First-principles data

| compound | symmetry | method | largest atom-resolved magnetic moment [μB] | magnetization [T] | energy gain of the FM state over the most stable alternative spin configuration [meV per magnetic atom] |
|---|---|---|---|---|---|
| orthorhombic MoZn2YO6 | Pca21 | r²SCAN | 0.38 | 0.00 | -16.7 |